Calculated properties

HSE06 on r2SCAN geometries predicts that a Ga atom (bonded to 4 O at 1.77 to 1.88 Å) in amorphous InGaZnO4 of low density (5.53 g/cm³) (defect-free, quenched sample 7) (remark: such values missed their lab check; a learned potential made the glass) has a ⁷¹Ga quadrupolar coupling constant C_Q of -25.6 MHz.